transition-state theory on optB88-vdW//r2SCAN+rVV10 (no better than guessing on published processes) gives the initial uptake of Mo(CO)6 after the inhibitor methanesulfonic acid (100 Pa; a full layer wherever it stays) on bare Mo(110) versus amorphous Si3N4 with 4.3 NH2 and 4.3 NH per nm² (precursor pressure at the surface 10 Pa) (remark: r2SCAN+rVV10 missed its lab check on sticking probabilities; first steps on ideal surfaces, not a film's selectivity; one patch of a glass that a learned potential made; the slab has a lower form; this approach missed its lab check on selectivity; uptake on Mo(110) may be too low; uptake on Si3N4 may be too high) a log10 of the uptake rate on Mo(110) over that on Si3N4 (150 °C) of -5.9, a log10 of the uptake rate on Mo(110) over that on Si3N4 (250 °C) of -5.5 and a log10 of the uptake rate on Mo(110) over that on Si3N4 (350 °C) of -5.3.